Calculations on GaSb (#216) ([100] tensile deformation with full transverse and shear relaxation) with r²SCAN yield a strain energy at 1% tensile strain of 0.6 meV atom⁻¹, a strain energy at 2.5% tensile strain of 3.6 meV atom⁻¹, a strain energy at 5% tensile strain of 14.6 meV atom⁻¹, a strain energy at 7.5% tensile strain of 33.0 meV atom⁻¹, a strain energy at 10% tensile strain of 58.5 meV atom⁻¹ and a strain energy at 12.5% tensile strain of 90.7 meV atom⁻¹.
With r²SCAN, we obtain for SiC (#216) ([211] tensile deformation with full transverse and shear relaxation) a strain energy at 1% tensile strain of 1.6 meV atom⁻¹, a strain energy at 2.5% tensile strain of 9.6 meV atom⁻¹, a strain energy at 5% tensile strain of 37.3 meV atom⁻¹, a strain energy at 7.5% tensile strain of 81.0 meV atom⁻¹, a strain energy at 10% tensile strain of 138.5 meV atom⁻¹ and a strain energy at 12.5% tensile strain of 207.1 meV atom⁻¹.
Calculations on an ordered alloy with Mo substituting for 1 of 16 W atoms in W (#229) (uncharged W15Mo ordered cell, symmetry Pm-3m, pulled along [100] under uniaxial stress) with r²SCAN yield a strain energy at 1% tensile strain of 2.1 meV atom⁻¹, a strain energy at 2.5% tensile strain of 12.6 meV atom⁻¹, a strain energy at 5% tensile strain of 47.9 meV atom⁻¹, a strain energy at 7.5% tensile strain of 101.5 meV atom⁻¹, a strain energy at 10% tensile strain of 168.0 meV atom⁻¹ and a strain energy at 12.5% tensile strain of 239.8 meV atom⁻¹.